DFT results

r²SCAN+rVV10 gives Tl3CeDy2S6 [C2/m] a conduction-band effective mass at 8° from [101] of 2.4 m₀, a conduction-band effective mass at 14° from [10−1] of 5.5 m₀ and an electron effective mass m_e* along the b direction of 8.5 m₀.
r²SCAN+rVV10 predicts that ordered K1.5Na0.5TlCl3 [#12] has an electron m* at 3° relative to the a axis of 0.54 m₀, an electron effective mass m_e* along the b direction of 0.55 m₀ and a m_e* (3° from c*) of 1.1 m₀.
r²SCAN+rVV10 gives Pb2SiSe4 [#14] a conduction-band effective mass at 25° from [101] of 0.27 m₀, an electron effective mass m_e* along the b direction of 0.48 m₀ and a conduction-band effective mass at 2° from [10−1] of 3.2 m₀.
DFT-r2SCAN predicts that Li3SrP2 [#12] has a m_e* along c of 0.30 m₀, an electron effective mass m_e* along the b direction of 0.71 m₀ and an electron effective mass m* parallel to the reciprocal axis a* of 32 m₀.
r²SCAN+U gives Ca3FeAlZr2SiO12 [#122] a m_e* along c of 46 m₀.
DFT-r2SCAN gives ordered NbSI0.5Cl0.5 [#44] an electron effective mass along a of 0.67 m₀, a m_e* along c of 4.3 m₀ and an electron effective mass m_e* along the b direction of 8.4 m₀.
r²SCAN+rVV10 predicts that C6H18FeHgN4S5Sb2 [#2] has a conduction-band effective mass at 6° from [1−10] of 26 m₀.
DFT-r2SCAN predicts that PbPdF5 [#15] has a m_e* along c of 0.46 m₀ and an electron effective mass m* parallel to the reciprocal axis a* of 35 m₀.
r²SCAN+rVV10 gives CaGaAlSe4 [P4/nbm] an in-plane electron effective mass m*_ab of 0.42 m₀ and a m_e* along c of 0.31 m₀.
DFT-r2SCAN gives Ba7Sc7F34 [C2/m] an electron effective mass m_e* along the b direction of 24 m₀.
r²SCAN+rVV10 predicts that PdUCl6 [#12] has a m_e* along c of 0.88 m₀.
r²SCAN+U+rVV10 predicts that cesium tetrachlorochromate(II) [#64] has a m_e* along c of 1.4 m₀, an electron effective mass m_e* along the b direction of 1.4 m₀ and an electron effective mass along a of 7.6 m₀.
DFT-r2SCAN gives Tl2Zr(AsO4)2 [#147] an in-plane electron effective mass m*_ab of 0.67 m₀ and a m_e* along c of 0.98 m₀.
r²SCAN+U+rVV10 gives TlAg2VCl6 [#1] a conduction-band effective mass at 9° from [011] of 2.0 m₀, an electron eff. mass (5° off the (100) normal) of 5.6 m₀ and a conduction-band effective mass at 14° from [01−1] of 8.7 m₀.
r²SCAN+U gives SnV(PO4)2 [#11] an electron effective mass m_e* along the b direction of 0.48 m₀, a m_e* (13° from c*) of 0.71 m₀ and an electron m* at 13° relative to the a axis of 0.96 m₀.
r²SCAN+U gives Na3CrCl6 [P-31c] an in-plane electron effective mass m*_ab of 14 m₀ and a m_e* along c of 4.8 m₀.
r²SCAN+rVV10 gives RbCeMnS3 [#63] a m_e* along c of 1.8 m₀, an electron effective mass along a of 25 m₀ and an electron effective mass m_e* along the b direction of 46 m₀.
DFT-r2SCAN gives YGaO3 [#167] an in-plane electron effective mass m*_ab of 0.66 m₀ and a m_e* along c of 0.40 m₀.
DFT-r2SCAN predicts that BaEuCl2F2 [#99] has an in-plane electron effective mass m*_ab of 0.48 m₀ and a m_e* along c of 1.1 m₀.
DFT-r2SCAN gives CuIrS2 [#166] an in-plane electron effective mass m*_ab of 0.39 m₀ and a m_e* along c of 0.36 m₀.
r²SCAN+rVV10 gives Ba5Sb3O [#140] an in-plane electron effective mass m*_ab of 1.2 m₀ and a m_e* along c of 33 m₀.
r²SCAN+rVV10 gives RbB5O6(OH)4·2H2O [Aea2] an electron effective mass m_e* along the b direction of 0.56 m₀, a m_e* along c of 0.58 m₀ and an electron effective mass along a of 0.65 m₀.
r²SCAN+rVV10 gives NpHBr2 [#194] an in-plane electron effective mass m*_ab of 18 m₀.
r²SCAN+U gives FeSc2NpO8 [Cmmm] an electron effective mass m_e* along the b direction of 34 m₀.